First-principles data

crystal	case	theory	remark	base-10 logarithm of the per-site reverse rate constant in s⁻¹ at 300 °C and unit coverages
reaction MoCp2* → Mo(Cp)* + (Cp)* on Si-terminated hexagonal MoSi2(10-11)	-	harmonic transition-state theory on RPBE//rev-vdW-DF2	-	0.1
cleavage of SiH2I2* into SiH2I* + I* on a CoSi2(111) slab terminated by Si and pre-covered by 6.3 CH2CHCH2 per nm²	1.12 nm² surface supercell	harmonic transition-state theory on rev-vdW-DF2	this method missed its lab check on clean surfaces' barriers; the surface itself rearranges; the layer rearranges into a higher form than its reference, and a lower one may exist; the search may have missed a lower arrangement of the layer; a lower path may have been missed; no saddle, and the path may rise further	9.2
the reaction NH3* + O* → NH2* + OH* on Sc/Si-terminated ScSi(010) (axes c < a < b)	-	harmonic transition-state theory on RPBE//rev-vdW-DF2	-	5.0
reaction MoH2Cp2* + O* → MoH2(Cp)* + cyclo[CH(O)CHCHCHCH]* on Mo(321)	-	harmonic transition-state theory on r²SCAN+rVV10//rev-vdW-DF2	the same calculation in rev-vdW-DF2 missed its lab check on barriers; the path's real top is probably higher; only an estimate, as no saddle converged	-6.2